perovskite KZnF3 (Pm-3m, cubic) by DFT (r2SCAN) → computed minimum direct band gap 6.61 eV
SrTc2O8 (R-3) by DFT (r2SCAN) → single-axis rms displacement u_rms (Sr, 298 K) 0.117 Å, single-axis rms displacement u_rms (Tc, 298 K) 0.118 Å, single-axis rms displacement u_rms (O, 298 K) 0.155 Å
Al5Si (Cmmm) by DFT (r2SCAN) → Tc assuming an effective Coulomb repulsion μ* of 0.10 6.2 K, Tc assuming an effective Coulomb repulsion μ* of 0.16 2.8 K
Rh(SO4)F (P-1, triclinic), free carriers (electrons) by HSE06 with spin–orbit coupling → 300 K Seebeck coefficient when doped to 1e+18 carriers per cubic centimeter -715 μV K⁻¹, 300 K Seebeck coefficient when doped to 1e+19 carriers per cubic centimeter -517 μV K⁻¹, 300 K Seebeck coefficient when doped to 1e+20 carriers per cubic centimeter -322 μV K⁻¹, 300 K Seebeck coefficient when doped to 1e+21 carriers per cubic centimeter -143 μV K⁻¹
ordered W0.75Mo0.25Se1.5S0.5 (P3m1, trigonal) by r²SCAN+rVV10 and r²SCAN → stiffness coefficient c11 212 GPa, stiffness coefficient c12 46.9 GPa, stiffness coefficient c13 11.0 GPa, stiffness coefficient c33 48.2 GPa, stiffness coefficient c44 15.8 GPa, stiffness coefficient c14 0.0 GPa
ilmenite-type ZnSiO3 (R-3, rhombohedral), free carriers (electrons) by r²SCAN with spin–orbit coupling → maximum S²σ/τ at room temperature 2.5 ×10¹⁰ W/(m K² s), maximum S²σ/τ at 600 K 6.9 ×10¹⁰ W/(m K² s), maximum S²σ/τ at 900 K 12 ×10¹⁰ W/(m K² s)
Ca2MnWO6 (R3), at 600 K by r²SCAN+U → frequency ω at which the normalized cumulative κL of 100 nm grains reaches 50% 65 cm⁻¹, frequency ω at which the normalized cumulative κL of 100 nm grains reaches 90% 208 cm⁻¹
CaCu2SnS4 (I-42m, tetragonal) by DFT (r2SCAN) → NLO coefficient d_powder 22.8 pm/V, maximum SHG coefficient d for parallel pump and harmonic polarizations 31.2 pm/V, Miller's delta 0.101 pm/V